Task: estimate the PBEsol result for Bi4TeSO12 (space group C222) (remark: doubtful: the cell and its end members may not have kept one structure).
Answer: enthalpy of mixing ΔH_mix from the Ccce end members Bi2TeO6 and Bi2SO6 24.41 meV atom⁻¹